Computed values

interstitial hydrogen near the interface between amorphous ZrO2 and the underlying amorphous Al2O3, 0.6 Å into the amorphous Al2O3 from interface 1, bonded to 1 O at charge +1, bonded to 2 Zr at charge -1 / DFT-r2SCAN (remark: one site in one model; shallow levels aren't counted) / q(E_F = E_VBM), a-ZrO2 1 e / stable charge state at the CBM of amorphous ZrO2 -1 e
a-ZrO2/a-SiO2 interface with a nearby oxygen vacancy, 0.3 Å into the amorphous ZrO2 from interface 1, at a site bonded to 1 Si + 1 Zr / DFT-r2SCAN (remark: one site in one model; shallow levels aren't counted; a lower structure may be missing) / q(E_F = E_VBM), a-ZrO2 2 e / stable charge state at the CBM of amorphous ZrO2 0.00 e